Calculated properties

Compound & Space group & Functional & Shear modulus [GPa] & Young's modulus E [GPa] \\
\hline
orthorhombic MnNiAs & Pnma, orthorhombic & r2SCAN & 40 & 108 \\